Simulation summary

compound  space group  case  functional  γ_(110) for the most stable termination [J/m^2]  work function of the most stable (110) termination [eV]
tetragonal copper zinc telluride Cu₃ZnTe₄  No. 121  face: (1 1 0)  r2SCAN+rVV10  0.46  5.06